compound; system; method; remark; result
free-standing (111) slab of polar orthorhombic (Pca21) ZrO2 with 5 cation layers; polar axis c, with 2 × (O replaced by 2 F) on each face per 46 Å² cell; r²SCAN+rVV10; "not checked against measurements; it may have no barrier to the lower form; only metastable"; "mean bond length of F bound to 1 cation (at the polarization's positive face) 1.91 Å; mean Bader charge of F bound to 1 cation (at the polarization's positive face) -0.68 e; mean bond distance from F to its 2 nearest-neighbor cations at the surface the polarization points toward 2.14 Å; ⟨q_Bader⟩ of F_2c at the positive polar surface -0.77 e; mean bond distance from F to its 3 nearest-neighbor cations at the surface the polarization points toward 2.32 Å; ⟨q_Bader⟩ of F_3c at the positive polar surface -0.78 e"
isolated slab with 8 metal-atom layers built from bulk P21/c Hf0.5Zr0.5O2 in the (111) orientation; Hf and Zr in alternate planes, with 4 × (O replaced by 2 F) on each face per 49 Å² cell; r²SCAN+rVV10; not checked against measurements; "mean bond length of F bound to 1 cation (at the face with the higher vacuum level) 1.89 Å; mean Bader charge of F bound to 1 cation (at the face with the higher vacuum level) -0.65 e; ⟨dM–F⟩ for μ_2-F at the higher-E_vac surface 2.15 Å; ⟨q_Bader⟩ of F bound to 2 cations at the higher-E_vac surface -0.75 e; ⟨dM–F⟩ for μ_3-F at the higher-E_vac surface 2.24 Å; ⟨q_Bader⟩ of F bound to 3 cations at the higher-E_vac surface -0.77 e"
free-standing (111) slab of polar orthorhombic (Pca21) HfO2 with 4 cation layers; polar axis c, with 1 × (F⁻ added on the positive face and O replaced by F on the negative face) per 45 Å² cell; r²SCAN+rVV10; not checked against measurements; "mean bond length of F bound to 1 cation (at the polarization's positive face) 1.94 Å; mean Bader charge of F bound to 1 cation (at the polarization's positive face) -0.72 e; mean bond distance from O to its 2 nearest-neighbor cations at the surface the polarization points toward 1.98 Å; ⟨q_Bader⟩ of O_2c at the positive polar surface -1.24 e; mean bond distance from O to its 3 nearest-neighbor cations at the surface the polarization points toward 2.15 Å; ⟨q_Bader⟩ of O_3c at the positive polar surface -1.33 e"